Simulation summary

Formula & Symmetry & Case & Method & Remark & Result & experiment \\
\hline
TiMo$_{3}$CN & Imm2 & - & PET-OMAD-S (machine-learned potential) & - & shear modulus (VRH average) 113.9 GPa; Hill-averaged Young's modulus 294.7 GPa & - \\
bridgmanite (MgSiO$_{3}$) & Pnma & (100) face, 7.4 Å film & DFT-PBE & - & electron affinity (EA) 3.2 eV & - \\
Ni$_{2}$AsSb & P$\bar{6}$m2 & neutral As self-interstitial, 32-atom cell, from the pure elements & PET-OMAD-S (machine-learned potential) & - & E$_{form}$ 2.6 eV & - \\
ZrSnS$_{4}$ & P2/m & - & r2SCAN+D3(BJ) & doubtful: the gap is so narrow that the bands may be inverted & m$_{e}$* 0.42 m0 & - \\
ZnAl$_{2}$P$_{2}$I$_{2}$ & Fmm2 & two-dimensional crystal, 1 layer & DFT (LDA) & doubtful: it includes the strain energy of another functional's geometry & heat of formation -0.4 eV atom⁻¹ & - \\
K6MnCl8 & Fm-3m & - & DFT-PBEsol & doubtful & harmonic mean of the directional hole effective masses 6.649 m0 & - \\
SiGe & Pm & - & DFT-PBE & - & mean Ge–neighbor distance (4 nearest neighbors) 2.444 Å & - \\
Li2Ga2TaVS8 & C2/m & - & DFT-PBE & - & DOS near E$_{F}$ (about ±0.4 eV) 0.279 states/eV per atom; spin polarization around the Fermi energy 68.48 %; max. atomic spin moment m$_{s}$ 1.562 μB & - \\
diaspore (HAlO2) & Pnma & (110) surface, 4.1 Å film & PBE+D4 & doubtful: it includes the strain energy of another functional's geometry & E$_{surf}$ 1.4 J/m^2 & HAlO2 (boehmite, Cmcm): mean surface energy 0.5 J/m² \\
In$_{3}$AlO$_{6}$ & R3 & - & DFT-PBEsol & doubtful & harmonic mean of the directional hole effective masses 2.467 m0 & - \\
CrSb2 & Pnnm & (001) surface, 4.7 Å film & DFT-PBEsol & not the ground state & magnetization M 1.1 μ_B/atom & - \\
HfSi$_{4}$C$_{5}$ & I$\bar{4}$ & (100) face, 7.1 Å film & MS2 & - & ionization energy 5.1 eV & - \\
half-Heusler TaRuSb & - & neutral Ta self-interstitial, 24-atom cell & RPBE & doubtful: the moment doesn't fit the electron count, so bands are partly filled on this k-mesh & total spin moment per cell 1.223 μB; max. atomic spin moment m$_{s}$ 0.387 μB & - \\
InAuPdSn & P3m1 & (11$\bar{2}$0) face, 6.3 Å film & PET-MAD-S 1.6 (machine-learned potential) & - & E$_{surf}$ 0.9 J/m^2 & - \\
ZrSnH$_{3}$ & Cmcm & - & DFT-PBEsol & doubtful: it includes the strain energy of another functional's geometry & heat of formation -0.3 eV atom⁻¹ & - \\
alpha-cristobalite SiO$_{2}$ & - & (001) face, 5.3 Å film & HSE06@PBE & - & ionization energy 9.4 eV & SiO2 (amorphous): ionisation energy 9.4 eV \\
Y$_{3}$Pd$_{4}$ & R$\bar{3}$ & neutral Y-on-Pd antisite defect (site 2 of 3), 28-atom cell, Pd-rich & DFT-r2SCAN & - & E$_{form}$ 3.6 eV & - \\
osbornite (TiN) & - & (001) face, 4.2 Å film & DFT-PBE & - & work function 2.6 eV & TiN (Fm-3m): work function 4.7 eV \\
B1 RbCl & - & (001) face, 6.5 Å film & DFT-PBEsol & - & mean distance to the closest neighbouring atom 3.222 Å; separation of the film's two opposite outermost atomic planes 3.238 Å; shortest interatomic contact 3.222 Å & - \\
Ga$_{3}$PAs$_{2}$ & P6$_{3}$mc & - & DFT-PBE & doubtful: it includes the strain energy of another functional's geometry & heat of formation -0.3 eV atom⁻¹ & - \\
InGa$_{2}$PAs$_{2}$ & Imm2 & - & DFT-r2SCAN & - & unit-cell parameter a 4.055 Å; cell length b 12.13 Å; c lattice constant 5.754 Å & - \\
Li$_{2}$MgPb & P6$_{3}$/mmc & (0001) face, 17.3 Å film & PET-OMat-S (machine-learned potential) & - & E$_{surf}$ 0.3 J/m^2 & - \\
Sr$_{3}$AlN$_{3}$ & P6$_{3}$/m & (0001) face, 13.3 Å film & HSE06@PBE & - & electron affinity (EA) 2.6 eV & - \\
Ge$_{3}$N$_{4}$ & I$\bar{4}$3d & neutral Ge self-interstitial, 28-atom cell & DFT-r2SCAN & - & computed largest energy gap near the Fermi level 0.313 eV; computed electronic gap between occupied and empty levels 0.313 eV & - \\